compound, case, functional, remark, unrelaxed removal energy of neutral Br (all atoms fixed) [eV]
"(2×1)-reconstructed Si(100) surface with one H per dimer atom, of which 3.4 per nm² are then replaced with Br", "recoil ejection of Br from the surface, topmost Br, bonded to 1 surface Si atom, initial velocity along the outward normal, 1.18 nm² supercell, T = 0 K", HSE06 on r²SCAN geometries, the same calculation in r2SCAN missed its lab check on differences between elements' cohesive energies, 3.60